BiVZr (No. 139) by r²SCAN (remark: without LO-TO splitting) => top optical phonon 267 cm⁻¹
SnHg2SiP4 (No. 82) by vdW-DF-C09 => energy of formation -0.12 eV per atom
cubic tetranickel nitride, (001) in-plane biaxial strain of +2.4% by r²SCAN (remark: doubtful) => lowest optical phonon at the zone centre (negative if imaginary) 137.7 cm⁻¹
NbTaBaO6 (No. 8), +1.5% [001] uniaxial strain, lateral dimensions fixed by r²SCAN => static permittivity 15.1
ZnMg5S2Te4 (No. 156) by PBEsol => volume 28.6 Å³ per atom
CuAuY (No. 107) by HSE06 => theoretical band gap 0.00 eV
GaInPAs (No. 156), ε_biax = +1.6% in the (10-10) plane, all other strains zero by r²SCANh => theoretical band gap 0.73 eV
Mn2SrSb2 (No. 164), (0001) in-plane biaxial strain of -1% by PBEsol (remark: not the ground state; without LO-TO splitting) => top optical phonon 242 cm⁻¹